1. Hf3ZrO8 (Amm2), neutral Zr-on-Hf antisite (site 2 of 2), 24-atom cell, from the pure elements: optB88-vdW (remark: doubtful: it includes the strain energy of another functional's geometry) defect formation enthalpy ΔH_f 0.26 eV
2. orthorhombic CsCu2I3 (Cmcm), neutral iodine monovacancy (VI) (4-fold site), pure-element reservoirs, 24-atom supercell: MACE-MPA-0 (machine-learned potential) (remark: doubtful: it relaxed to a cell whose proportions differ from the given one's by over 8%) defect formation enthalpy ΔH_f 1.68 eV
3. CuAl2S4, neutral copper monovacancy (VCu) in a sheet, pure-element reservoirs, 28-atom supercell: DFT (PBEsol) (remark: doubtful: a reported test of magnetic order or of stability may not show what is said of it) defect formation enthalpy ΔH_f -0.03 eV
4. orthorhombic HfTiGe2O8 (Immm), neutral hafnium-on-germanium antisite (HfGe), pure-element reservoirs, 36-atom supercell: SevenNet-l3i5 (machine-learned potential) defect formation enthalpy ΔH_f -5.40 eV
5. monoclinic Pt2Ni6GeSi3 (Pm), neutral silicon monovacancy (VSi) (site 2 of 3), pure-element reservoirs, 24-atom supercell: DFT (PBEsol) defect formation enthalpy ΔH_f 2.43 eV
6. monoclinic Si4C (Cm), neutral silicon monovacancy (VSi) (site 8 of 8), 30-atom supercell, Si-rich conditions: optB88-vdW (remark: doubtful: it includes the strain energy of another functional's geometry) defect formation enthalpy ΔH_f 0.33 eV
7. monoclinic InGa2N2Sb (Cm), neutral antimony-on-indium antisite (SbIn), pure-element reservoirs, 30-atom supercell: PET-OMat-S (machine-learned potential) defect formation enthalpy ΔH_f 0.35 eV
8. 6H-silicon carbide, neutral carbon-on-silicon antisite (CSi) (site 1 of 3), 48-atom supercell, C-rich conditions: PET-OMat-S+D3(BJ) (machine-learned potential) defect formation enthalpy ΔH_f 3.13 eV
9. BiSeI (Pnma), neutral Se interstitial, 24-atom cell, from the pure elements: PBE+D3(BJ) defect formation enthalpy ΔH_f 1.48 eV
10. Al2PAs (R3m), neutral P interstitial, under -1% of biaxial strain in the (0001) plane ({111} on the underlying cubic axes), 28-atom cell, from the pure elements: MACE-MPA-0 (machine-learned potential) defect formation enthalpy ΔH_f 2.78 eV
11. B2 TiRu (Pm-3m), neutral ruthenium monovacancy (VRu), 32-atom supercell, Ti-rich conditions: PET-MAD-S 1.6 (machine-learned potential) defect formation enthalpy ΔH_f 0.92 eV
12. orthorhombic ordered Sn0.5Ge0.5O2 (Pnc2), neutral germanium-on-tin antisite (GeSn), pure-element reservoirs, 24-atom supercell: r2SCAN meta-GGA (remark: doubtful: it includes the strain energy of another functional's geometry) defect formation enthalpy ΔH_f 0.61 eV